Computed values

formula  symmetry  functional  result
SrCu2Ga3  P6/mmm, #191  GGA-PBEsol  elastic constant C33 176.6 GPa; elastic constant C44 57.76 GPa; Drude plasma energy (mean over directions) 6.018 eV; Drude plasma energy (in the basal plane) 6.006 eV; Drude plasma energy (along c) 6.042 eV; resistivity times mean free path, ρλ (mean over directions) 13.06 10⁻¹⁶ Ω m²
Pd2InHf  P4/mmm, #123  WC+SOC  density of states within about 0.2 eV of the Fermi level 0.528 states/eV per atom; mean Fermi velocity 4.184 10⁵ m/s